First-principles data

r2SCAN+rVV10 run on hydroxylated α-cristobalite SiO2(101) (single silanols, 4.9 OH/nm²), reaction O-H* + Ta(NtBu)(NEtMe)3 → O-Ta(NtBu)(NEtMe)2* + HNEtMe (first ligand exchange), computational cell spanning 1.63 nm^2 finished: length of the new tantalum–oxygen bond in the reaction product = 1.94 Å